Calculated properties

At the rev-vdW-DF2 level, the (0 1 0) surface plane of thallium tantalum sulfide TlTaS₃ in Pnma (film 6.9 angstroms in thickness) (remark: doubtful: it includes the strain energy of another functional's geometry) shows a surface energy of 0.36 J/m².
At the DFT-PBEsol level, the (1 0 0) surface plane of manganese cobalt boride MnCoB₂ in Pmn2₁ (film 4.5 angstroms in thickness) shows a surface energy of 3.43 J/m².